Computed values

- Si-O cleavage by H₃PO₄(aq) in SiH(SiH₃)₂-OH (cluster model of Si), 3 additional explicit water molecules, 1 M etchant, direct pathway without adduct formation: LC-ωPBE-D3(BJ)/SMD//B3LYP-D4 (remark: this method missed its lab check) Gibbs energy of activation at 25 °C taken as the largest increase from the reactants or any preceding minimum 54.0 kJ/mol, log10 k (Eyring, per bond, k in s⁻¹, 25 °C, 1 M etchant) 3.3
- HO₂⁻ oxidation of the germanium–hydrogen bond of GeH(GeH₃)(OH)-H, a cluster representing germanium, in aqueous medium, microsolvated by 3 additional waters, etchant at 1 mol L⁻¹, alternative to the lowest-energy path found, oxidation in a single step: ωB97M-V/SMD//B3LYP-D4 (remark: this method missed its lab check; probably too high, as this functional overestimates saddles with a long O-O bond; ωB97M-V's barriers for Ge and SiGe are far above those from measured etch rates) Gibbs energy of activation at 25 °C taken as the largest increase from the reactants or any preceding minimum 136.0 kJ/mol
- aqueous reaction of H₂O₂ with Ge(GeH₃)F₂-GeH₃ (a model cluster for germanium) that oxidizes the Ge–Ge bond, explicit solvation by 3 extra waters, 1 molar etchant, oxidation in more than one elementary step: PBE0-D3(BJ)/SMD//B3LYP-D4 (remark: this method missed its lab check; ωB97M-V's barriers for Ge and SiGe are far above those from measured etch rates) Gibbs energy of activation at 25 °C taken as the largest increase from the reactants or any preceding minimum 106.3 kJ/mol, log10 k (Eyring, per bond, k in s⁻¹, 25 °C, 1 M etchant) -5.8
- Si-N bond breaking in silicon nitride (modeled by the cluster Si(NH₂)₃-N(SiH₃)₂) by an aqueous etchant of HF plus HCl, 1 M pre-complexed etchant, +3 explicit H2O, associative route: LC-ωPBE-D3(BJ)/SMD//B3LYP-D4 (remark: this method missed its lab check; probably overstates the barrier, as another protonated group would leave first; ωB97M-V's Si-N barriers are far below those from measured etch rates) Gibbs energy of activation at 25 °C taken as the largest increase from the reactants or any preceding minimum 79.0 kJ/mol, log₁₀(k_TST/s⁻¹) per bond (25 °C, [preassociated etchant] = 1 M) -1.0